Simulation summary

clean, fully strained Si<sub>0.5</sub>Ge<sub>0.5</sub>(001)-2×1, lattice-matched in plane to Si (strain −2.0%), reaction BH3(g) → BH2* + H* (dissociative adsorption; BH2 goes to the Si atom and H to the Ge atom) at the two atoms of one dimer (bare Si and bare Ge), cell cross-section 2.36 nm² parallel to the surface; HSE06-D3(BJ)//r2SCAN+rVV10 (remark: not checked against measurements; one random arrangement of the alloy); ΔE<sub>ads</sub> before reaction (negative if bound) -1.77 eV; product energy referenced to the separated reactants -1.74 eV
β-Si<sub>3</sub>N<sub>4</sub>(0001) with mixed NH<sub>2</sub> (6.0 per nm²) and NH (6.0 per nm²) termination, reaction N-H* + WF6 → N-WF5* + HF (first ligand exchange), cell cross-section 1.50 nm² parallel to the surface; HSE06-D3(BJ)//r2SCAN+rVV10 (remark: not checked against measurements; other bonds change too); ΔE<sub>ads</sub> before reaction (negative if bound) -1.08 eV; reaction energy with both reactants and products at infinite separation -1.00 eV; E(adsorbed products) − E(separated reactants), before desorption -0.88 eV; ΔE<sub>des</sub> of the gaseous product -0.12 eV
stepped (0001) surface of 4H-SiC (bilayer step height), all other surface sites capped by H, reaction SiH3Cl(g) → SiH3* + Cl* (dissociative adsorption; SiH3 goes to the C atom and Cl to the Si atom) at an atom of a step's edge and the lower terrace's nearest (bare C and bare Si), cell cross-section 2.62 nm² parallel to the surface; rev-vdW-DF2//r2SCAN+rVV10 (remark: not checked against measurements); ΔE<sub>ads</sub> before reaction (negative if bound) -0.31 eV; product energy referenced to the separated reactants -2.95 eV
Si(100)-(2×1) slab fully H-capped at the dimers, one H per dimer atom, etch step Cl2(g) → Cl (on its neighbour Si) + Cl (on the site's own Si), with the surface's Si-Si (the named bond) parted (the first reaction of Cl2 near the Si-Si dimer bond of (*Si)2(*SiH)SiH), simulation cell with a 1.18 nm² cross-section parallel to the surface; r2SCAN+rVV10 (remark: not checked against measurements); adsorption energy of the reactant in the initial state, negative when bound -0.21 eV; energy of reaction, separated reactants to product -3.49 eV
α-cristobalite SiO<sub>2</sub>(101) with single silanols (one OH per surface Si) at 4.9 per nm², reaction O-SiH3* + N2O → O-SiH2(OH)* + N2 (oxidant's insertion; following O-H* + SiH3(NiPr2) → O-SiH3* + HNiPr2; the grafted Si is bonded to one O of the surface), cell cross-section 1.63 nm² parallel to the surface; ωB97M-V//r2SCAN+rVV10 (remark: not checked against measurements); ΔE<sub>ads</sub> before reaction (negative if bound) -0.29 eV; reaction energy with both reactants and products at infinite separation -4.65 eV; E<sub>rxn</sub> at the most stable site found (separated products vs. separated reactants) -4.90 eV; E(adsorbed products) − E(separated reactants), before desorption -4.82 eV; ΔE<sub>des</sub> of the gaseous product 0.17 eV
amorphous InGaZnO<sub>4</sub> surface bearing 6.9 OH groups per nm², reaction O-SiH3* + H2O → O-SiH2(OH)* + H2 (co-reactant's ligand exchange; following O-H* + SiH3(NiPr2) → O-SiH3* + HNiPr2; the grafted Si is bonded to one O of the surface), cell cross-section 1.16 nm² parallel to the surface; HSE06-D3(BJ)//r2SCAN+rVV10 (remark: not checked against measurements; one patch of a glass that a learned potential made); ΔE<sub>ads</sub> before reaction (negative if bound) -1.06 eV; reaction energy with both reactants and products at infinite separation -1.06 eV; E<sub>rxn</sub> at the most stable site found (separated products vs. separated reactants) -1.24 eV; E(adsorbed products) − E(separated reactants), before desorption -1.13 eV; ΔE<sub>des</sub> of the gaseous product 0.07 eV
chlorinated monoclinic HfO2(-111), with 9.2 Cl per nm², ligand transfer Cl* + Hhfac → hfac* + HCl, which hands hfac to a top Hf atom (originally bonded to 4 O and 3 Cl), 1.31 nm² cell; RPBE//r2SCAN+rVV10 (remark: not checked against measurements; includes the strain of a crowded layer); adsorption energy of the reactant in the initial state, negative when bound 0.31 eV
clean germanium (001) surface with a 2×1 reconstruction, reaction Si3H8(g) → Si2H5* + SiH3* (dissociative adsorption; the two halves go to facing atoms of two dimer rows) at whichever two nearby dimer atoms give the lowest path (bare Ge and bare Ge), cell cross-section 2.56 nm² parallel to the surface; r2SCAN+rVV10 (remark: not checked against measurements); ΔE<sub>ads</sub> before reaction (negative if bound) -0.68 eV; product energy referenced to the separated reactants -1.64 eV; energy of the product at the best site found, relative to the separated reactants -2.15 eV
H-terminated Si(001)-(2×1) apart from the reaction site, with one subsurface P atom directly below the reaction site, reaction SiHCl3(g) → SiHCl2* + Cl* (dissociative adsorption) at the two atoms of one dimer (bare Si and bare Si), cell cross-section 2.36 nm² parallel to the surface; r2SCAN+rVV10 (remark: not checked against measurements); ΔE<sub>ads</sub> before reaction (negative if bound) -0.38 eV; product energy referenced to the separated reactants -1.51 eV
adsorbate-free AlN(10-10), etch step Cl2(g) → Cl (on 1 Al and 1 N) + Cl (on 1 Al) (Cl2 breaking its Cl-Cl bond), simulation cell with a 0.93 nm² cross-section parallel to the surface; r2SCAN+rVV10 (remark: not checked against measurements); adsorption energy of the reactant in the initial state, negative when bound -1.28 eV; energy of reaction, separated reactants to product -3.23 eV
unpassivated Mo(110) surface, reaction Ru(dmbd)(CO)3 → Ru(dmbd)(CO)2* + CO* (dissociative adsorption; dmbd = 2,3-dimethylbutadiene), cell cross-section 1.12 nm² parallel to the surface; r2SCAN+rVV10 (remark: not checked against measurements); ΔE<sub>ads</sub> before reaction (negative if bound) -5.59 eV; product energy referenced to the separated reactants -5.58 eV; energy of the product at the best site found, relative to the separated reactants -5.93 eV
fluorinated bixbyite Y<sub>2</sub>O<sub>3</sub>(111) with 3.1 F/nm², ligand transfer F* + Si(CH3)4 → CH3* + SiF(CH3)3, which hands CH3 to a top Y atom (originally bonded to 3 O and 3 F), simulation cell with a 1.94 nm² cross-section parallel to the surface; r2SCAN+rVV10 (remark: not checked against measurements); adsorption energy of the reactant in the initial state, negative when bound -0.49 eV; energy of the separated products relative to the separated reactants 1.36 eV; energy of the adsorbed products relative to the separated reactants, before desorption 0.36 eV; energy change on desorption of the gaseous product 1.00 eV
clean (110) surface of InP, reaction MoO2Cl2 → MoO2Cl* + Cl* (dissociative adsorption), cell cross-section 1.47 nm² parallel to the surface; r2SCAN+rVV10 (remark: not checked against measurements); ΔE<sub>ads</sub> before reaction (negative if bound) -1.60 eV; product energy referenced to the separated reactants -2.01 eV
fluorinated α-Al2O3(0001), with 15.3 F per nm², ligand transfer F* + GeCl4 → Cl* + GeFCl3, which hands Cl to a top Al atom (originally bonded to 3 O and 3 F), 1.37 nm² cell; HSE06-D3(BJ)//r2SCAN+rVV10 (remark: not checked against measurements); adsorption energy of the reactant in the initial state, negative when bound -0.43 eV; E<sub>rxn</sub> for the most stable form of the surface found, isolated reactants to isolated products 1.13 eV
clean GaN(10-10), strained by −3.0% in its plane, reaction Ga(CH3)3(g) → Ga(CH3)2* + CH3* (dissociative adsorption; Ga(CH3)2 goes to the N atom and CH3 to the Ga atom) at two bonded surface atoms (bare Ga and bare N), 1.24 nm² cell; rev-vdW-DF2//r2SCAN+rVV10 (remark: not checked against measurements); ΔE<sub>ads</sub> before reaction (negative if bound) -1.50 eV; product energy referenced to the separated reactants -2.37 eV
bare (010) surface of β-Ga<sub>2</sub>O<sub>3</sub>, reaction MoO2Cl2 → MoO2Cl* + Cl* (dissociative adsorption), cell cross-section 1.37 nm² parallel to the surface; RPBE//r2SCAN+rVV10 (remark: not checked against measurements); ΔE<sub>ads</sub> before reaction (negative if bound) -1.24 eV; product energy referenced to the separated reactants -1.89 eV; energy of the product at the best site found, relative to the separated reactants -2.58 eV